Simulation summary

Hg2Sr3 in P4/mbm, no. 127, neutral vacant Sr site (Va_Sr) (6-fold site), 30-atom cell / r²SCAN / density of states within about 0.4 eV of the Fermi energy 0.807 states/eV per atom
Ge3Si3N8 in R3, neutral Si vacancy, 28-atom cell / PBEsol / mean radial shift ⟨Δr⟩ of the defect's first neighbours (negative if inward) 0.152 Å / maximum host-atom displacement Δr_max 0.281 Å